Simulation summary

Formula & Case & Theory & Remark & Binding energy of 2 F atoms relative to separate interstitials 5.2 Å into amorphous La₂O₃ (positive if bound), Fermi level at the amorphous La₂O₃ conduction-band edge [eV] \\
\hline
V_O with 2 added F near the a-La₂O₃/a-SiO₂ interface & at a depth of 1.8 Å in amorphous La₂O₃ from interface 1 & HSE06 hybrid DFT & one site in one model; includes a wider rearrangement of the stack; not checked against measurements & -0.65 \\